- Na2ScSbTe4 (P2/m), neutral Te-on-Sb antisite, 32-atom cell, from the pure elements: HSE (remark: doubtful: it includes the strain energy of another functional's geometry) formation energy 1.58 eV
- ScAuO₃ (scandium gold oxide) (No. 65), neutral Au vacancy defect (Vac_Au) (site 2 of 2), 30-atom cell, from the pure elements: GGA-PBEsol formation energy 3.92 eV